DFT results

Co6InO8 in Fm-3m | MACE-MPA-0 (machine-learned potential) | volume 13.5 Å³ per atom
Zr2FeNi9 in P4/mmm | PBEsol | volume 12.0 Å³ per atom
NpPt2Ge2 in I4/mmm | r2SCAN (remark: not the ground state; doubtful: it relaxed to a cell whose proportions differ from the given one's by over 8%) | volume 18.9 Å³ per atom
Sc4BAs2 in I4/mmm | optB88-vdW | volume 19.7 Å³ per atom
Sr2AuHg3 in Imm2 | WC | volume 25.8 Å³ per atom
ordered PbSn0.5Si0.5Sb2 in I-4, under 1.5 GPa | PBEsol | volume 26.7 Å³ per atom
ordered Cs0.5Rb1.5PdH4 in P-4, under 4 GPa | SCAN | volume 17.9 Å³ per atom
PdCo6Sn4 in P3m1 | PBEsol | volume 14.7 Å³ per atom